First-principles data

| Crystal | Symmetry | System | Method | Minimum Co–Al interatomic distance in charge state +1 [Å] |
|---|---|---|---|---|
| zinc-blende AlAs | F-43m | interstitial Co | r²SCAN | 2.52 |